We ran r2SCAN meta-GGA on K3LiMo3Se5 (space group P-1) and found that its magnetic moment is 0.0 μB/atom.